First-principles data

crystal  symmetry  method  remark  result
HgCdO2  R-3m  r²SCAN+rVV10  -  highest hole effective mass in any crystal direction 1.45 m0; splitting between the top two valence bands at the VBM 0.00 eV; smallest splitting between the lowest and next conduction bands near the conduction band minimum 4.06 eV; smallest separation ΔE$_{min}$ to the next band for near-edge hole states 0.00 eV; energy separation between the CBM and the opposite-spin conduction band edge 0.00 eV; energy separation between the VBM and the opposite-spin valence band edge 0.00 eV
CdCl2-type NiI$_2$  -  r²SCAN+rVV10  or more  highest hole effective mass in any crystal direction 50 m0
Sn2P2Se6  R-3  r²SCAN+rVV10  -  highest hole effective mass in any crystal direction 1.04 m0; splitting between the top two valence bands at the VBM 0.60 eV; smallest splitting between the lowest and next conduction bands near the conduction band minimum 0.99 eV; smallest separation ΔE$_{min}$ to the next band for near-edge hole states 0.33 eV; average in-plane hole effective mass 0.44 m0
Zn2GeSiAs4  P2221  r²SCAN+rVV10  -  highest hole effective mass in any crystal direction 0.38 m0; splitting between the top two valence bands at the VBM 0.10 eV; smallest splitting between the lowest and next conduction bands near the conduction band minimum 0.00 eV; smallest separation ΔE$_{min}$ to the next band for near-edge hole states 0.03 eV
AlGeSe  R$\bar{3}$m  a calculation of effective masses (r²SCAN on HSE06+D3's structure, without spin-orbit coupling)  or more  highest hole effective mass in any crystal direction 50 m0
CaGe$_3$Te$_4$  R3m  r²SCAN+rVV10  -  highest hole effective mass in any crystal direction 0.77 m0; splitting between the top two valence bands at the VBM 0.79 eV; smallest splitting between the lowest and next conduction bands near the conduction band minimum 0.00 eV; smallest separation ΔE$_{min}$ to the next band for near-edge hole states 0.09 eV; highest conduction- or valence-band effective mass m* in any direction 0.77 m0
Sn$_2$Cs$_2$S$_3$  I2$_1$3  r²SCAN+rVV10  -  highest hole effective mass in any crystal direction 0.48 m0; splitting between the top two valence bands at the VBM 1.43 eV; smallest splitting between the lowest and next conduction bands near the conduction band minimum 0.00 eV; smallest separation ΔE$_{min}$ to the next band for near-edge hole states 1.23 eV
PbCaS$_2$  P4/mmm  r2SCAN  -  highest hole effective mass in any crystal direction 0.15 m0; splitting between the top two valence bands at the VBM 2.10 eV; smallest splitting between the lowest and next conduction bands near the conduction band minimum 0.36 eV; smallest separation ΔE$_{min}$ to the next band for near-edge hole states 2.00 eV; mean m* of the heavier charge carrier (r²SCAN) 0.18 m0
Cd$_4$AsSe$_2$Cl  Pm  r²SCAN+rVV10  -  highest hole effective mass in any crystal direction 9.89 m0; splitting between the top two valence bands at the VBM 0.07 eV; smallest splitting between the lowest and next conduction bands near the conduction band minimum 1.53 eV; smallest separation ΔE$_{min}$ to the next band for near-edge hole states 0.01 eV; energy separation between the CBM and the opposite-spin conduction band edge 0.00 eV; energy separation between the VBM and the opposite-spin valence band edge 0.00 eV
YSBr  Pmmn  r2SCAN  -  highest hole effective mass in any crystal direction 15.11 m0; splitting between the top two valence bands at the VBM 0.07 eV; smallest splitting between the lowest and next conduction bands near the conduction band minimum 0.07 eV; smallest separation ΔE$_{min}$ to the next band for near-edge hole states 0.00 eV; lightest in-plane electron effective mass (r2SCAN) 0.62 m0; r2SCAN in-plane m*$_e$,max/m*$_e$,min 2.8
Hg$_2$AgAsBr$_2$  I$\bar{4}$2d  r2SCAN  -  highest hole effective mass in any crystal direction 1.42 m0; splitting between the top two valence bands at the VBM 0.57 eV; smallest splitting between the lowest and next conduction bands near the conduction band minimum 2.90 eV; smallest separation ΔE$_{min}$ to the next band for near-edge hole states 0.49 eV; energy separation between the CBM and the opposite-spin conduction band edge 0.00 eV; energy separation between the VBM and the opposite-spin valence band edge 0.00 eV
SnInSeCl  Pmn2$_1$  r2SCAN  -  highest hole effective mass in any crystal direction 9.08 m0; splitting between the top two valence bands at the VBM 0.32 eV; smallest splitting between the lowest and next conduction bands near the conduction band minimum 0.66 eV; smallest separation ΔE$_{min}$ to the next band for near-edge hole states 0.00 eV; electron effective mass averaged in the layer plane from r2SCAN 0.18 m0
NbLi$_2$S$_3$  P$\bar{1}$  r2SCAN  -  highest hole effective mass in any crystal direction 7.12 m0; splitting between the top two valence bands at the VBM 0.96 eV; smallest splitting between the lowest and next conduction bands near the conduction band minimum 0.31 eV; smallest separation ΔE$_{min}$ to the next band for near-edge hole states 0.74 eV; energy separation between the CBM and the opposite-spin conduction band edge 0.00 eV; energy separation between the VBM and the opposite-spin valence band edge 0.00 eV
WHg$_2$O$_4$  C2/c  r²SCAN+rVV10  -  highest hole effective mass in any crystal direction 3.59 m0; splitting between the top two valence bands at the VBM 0.64 eV; smallest splitting between the lowest and next conduction bands near the conduction band minimum 0.12 eV; smallest separation ΔE$_{min}$ to the next band for near-edge hole states 0.37 eV; energy separation between the CBM and the opposite-spin conduction band edge 0.00 eV; energy separation between the VBM and the opposite-spin valence band edge 0.00 eV
Ag$_2$BaTe$_2$  P$\bar{3}$m1  r²SCAN+rVV10  -  highest hole effective mass in any crystal direction 0.79 m0; splitting between the top two valence bands at the VBM 0.00 eV; smallest splitting between the lowest and next conduction bands near the conduction band minimum 0.29 eV; smallest separation ΔE$_{min}$ to the next band for near-edge hole states 0.00 eV; energy separation between the CBM and the opposite-spin conduction band edge 0.00 eV; energy separation between the VBM and the opposite-spin valence band edge 0.00 eV
LuOI  P4/nmm  r²SCAN+rVV10  -  highest hole effective mass in any crystal direction 4.63 m0; splitting between the top two valence bands at the VBM 0.22 eV; smallest splitting between the lowest and next conduction bands near the conduction band minimum 0.00 eV; smallest separation ΔE$_{min}$ to the next band for near-edge hole states 0.00 eV; energy separation between the CBM and the opposite-spin conduction band edge 0.00 eV; energy separation between the VBM and the opposite-spin valence band edge 0.00 eV